{"compound": "Sc4TeS2", "space_group": "Cmcm, orthorhombic", "system": "(131) facet", "method": "DFT (r2SCAN)", "work function φ [eV]": 3.21}
{"compound": "Sc3SiS2", "space_group": "C2/m, monoclinic", "system": "(10-1) facet", "method": "DFT (r2SCAN)", "work function φ [eV]": 3.44}
{"compound": "AlTi6Sb", "space_group": "Pm-3, cubic", "system": "(210) facet", "method": "DFT (r2SCAN)", "work function φ [eV]": 3.93}
{"compound": "La3Zn11", "space_group": "Immm", "system": "(103) surface", "method": "r2SCAN+rVV10", "work function φ [eV]": 3.72}
{"compound": "SbTe2", "space_group": "P-3m1", "system": "(20-21) surface", "method": "r2SCAN+rVV10", "work function φ [eV]": 4.79}
{"compound": "PtNi6Hf2", "space_group": "C2/m, monoclinic", "system": "(20-1) facet, spin-restricted", "method": "DFT (r2SCAN)", "work function φ [eV]": 4.37}
{"compound": "Nb5ZrC5", "space_group": "C2/m, monoclinic", "system": "(010) facet", "method": "DFT (r2SCAN)", "work function φ [eV]": 3.59}
{"compound": "NiZr2Sc", "space_group": "Cmcm, orthorhombic", "system": "(130) facet, spin-restricted", "method": "DFT (r2SCAN)", "work function φ [eV]": 3.61}
{"compound": "BiPbTl3", "space_group": "C2/m, monoclinic", "system": "(102) facet", "method": "r2SCAN+rVV10", "work function φ [eV]": 3.75}
{"compound": "GaFe3Ge2", "space_group": "P6/mmm, hexagonal", "system": "(10-10) facet", "method": "DFT (r2SCAN)", "work function φ [eV]": 4.53}
{"compound": "AgCuCa3", "space_group": "P21/m, monoclinic", "system": "(100) facet", "method": "r2SCAN+rVV10", "work function φ [eV]": 3.02}
{"compound": "Sn4Ir3", "space_group": "Pnma, orthorhombic", "system": "(011) facet", "method": "DFT (r2SCAN)", "work function φ [eV]": 4.45}